HISS predicts that Hf3TiS3Se5 (space group Pm) (remark: doubtful) has a conduction-band effective mass of 0.59 m0.

HSE12 predicts that Cu2CdIn2Se5 (space group Cm) has a conduction-band effective mass of 0.09 m0.

r²SCAN+D3(BJ)-ATM gives Cu2Ga4P2Se3S (space group C2) a conduction-band effective mass of 0.12 m0.

DFT (LDA) gives NaLi2Nb3Rh3In3 (space group Imm2) (remark: doubtful) a conduction-band effective mass of 0.24 m0.

r²SCAN+D3(BJ)-ATM gives Sc3NO3 (space group P2_1/m) a conduction-band effective mass of 0.47 m0.

r²SCAN+D3(BJ) gives ScInGa2O6 (space group Imm2) a conduction-band effective mass of 0.30 m0.

TASK gives a sheet of NiCl2 (space group P6_3mc) (2 layers) (remark: doubtful) a conduction-band effective mass of 1.64 m0.

TASK predicts that a sheet of AuGaBrI3 (space group P1) (1 layer) has a conduction-band effective mass of 1.60 m0.

DFT (LDA) gives Cs2MgBr4 (space group I4/mmm) a conduction-band effective mass of 0.34 m0.

LAK predicts that a sheet of CdAt2 (space group R-3m) (1 layer) (remark: doubtful) has a conduction-band effective mass of 0.20 m0.

DFT-r2SCAN predicts that LiAgSO4 (space group I-4) has a conduction-band effective mass of 0.62 m0.

SCAN+rVV10 predicts that ZrSe2I2 (space group C2/m) (remark: doubtful) has a conduction-band effective mass of 1.13 m0.

DFT-r2SCAN gives La6Mn2InGaS14 (space group P3) (remark: not the ground state; doubtful) a conduction-band effective mass of 1.76 m0.

mTASK gives ZnCd3Hg2S4Se2 (space group P1) a conduction-band effective mass of 0.15 m0.

DFT-r2SCAN gives SrAl2As2 (space group P6_3/mmc) a conduction-band effective mass of 0.32 m0.

DFT-r2SCAN gives CsRbO (space group R3m) (remark: doubtful: it relaxed to a cell whose proportions differ from the given one's by over 8%) a conduction-band effective mass of 0.38 m0.

DFT-r2SCAN gives Cs2Rb3CuSb2 (space group R3m) a conduction-band effective mass of 0.22 m0.

DFT-PBEsol gives Rb3RhH6 (space group Fm-3m) a conduction-band effective mass of 0.53 m0.

r²SCAN+D3(BJ) predicts that a sheet of Bi2Te3 (space group R3m) (2 layers) has a conduction-band effective mass of 0.10 m0.

GAM gives a sheet of InGaSe3 (space group P21/m) (2 layers) a conduction-band effective mass of 0.31 m0.

DFT-r2SCAN predicts that Ba2CaAg2S4 (space group C2/m) has a conduction-band effective mass of 0.34 m0.

GLLB-SC predicts that Ga2SiSe (space group I-42d) has a conduction-band effective mass of 0.20 m0.

HLE17 predicts that Ga6AsN5 (space group P31m) has a conduction-band effective mass of 0.15 m0.

DFT-r2SCAN gives Rb3Tl2AgO2S (space group P-4m2) a conduction-band effective mass of 0.64 m0.

optB88-vdW gives Hf3PtS8 (space group P2/m) a conduction-band effective mass of 0.70 m0.

DFT-r2SCAN gives KRb3Cd2Cl4Br4 (space group Amm2) a conduction-band effective mass of 0.46 m0.

r²SCAN+D3(BJ) predicts that a sheet of Sn3S2Se4 has a conduction-band effective mass of 0.34 m0.

DFT (LDA) gives a sheet of Cu2MoSe4 (space group I-42m) (4 layers) a conduction-band effective mass of 0.85 m0.

rVV10 gives a sheet of ZrS2Br2 (space group P-1) (1 layer) a conduction-band effective mass of 3.01 m0.

DFT (LDA) predicts that ZnSi2O5 (space group Cmcm) has a conduction-band effective mass of 0.39 m0.

MS-PBEl gives Fr4Mg2Se3S (space group Cm) a conduction-band effective mass of 0.25 m0.

WC predicts that ordered Si0.5Ge0.5C (space group Pmn2_1) has a conduction-band effective mass of 0.37 m0.